Calculated properties

compound & symmetry & functional & remark & e$_{14}$ [C/m²] & e$_{25}$ [C/m²] & e$_{36}$ [C/m²] \\
\hline
silica (SiO$_2$) & C222$_1$, orthorhombic & r²SCAN & signs depend on the cell's orientation & 0.01 & 0.13 & -0.03 \\